{"formula": "Ga5As4Sb", "sg": "Cm", "xc": "HSE06 hybrid DFT", "theoretical band gap [eV]": 0.92}
{"formula": "tetragonal Mo4WRu", "sg": "P4/mmm, No. 123", "xc": "OFR2", "DOS within ~0.2 eV of EF [states/eV per atom]": 0.986}
{"formula": "tetragonal MgLa2InN", "sg": "P4/mmm, No. 123", "xc": "GGA-PBEsol", "E_f [eV per atom]": -0.78}
{"formula": "orthorhombic Na2CuAs", "sg": "Cmcm, No. 63", "xc": "AM05", "theoretical band gap [eV]": 0.58}